First-principles data

crystal, system, method, remark, "r(Cl-Al) at the TS, bond formed [angstrom]", "r(Ge-F) at the TS, bond formed [angstrom]", Ge-Cl separation at the saddle point (bond broken in the reaction) [angstrom], F-Al separation at the saddle point (bond broken in the reaction) [angstrom], lower bound on the barrier's imaginary frequency along the reaction coordinate at the transition state [cm⁻¹]
amorphous Al2O3 with 7.2 F/nm², "ligand transfer F* + GeCl4 → Cl* + GeFCl3, which hands Cl to a top Al atom (originally bonded to 2 O and 2 F), 1.11 nm² cell", r2SCAN+rVV10, "one patch of a glass that a learned potential made; the surface is metastable, as it has a lower form", 2.18, 1.84, 2.78, 1.94, 76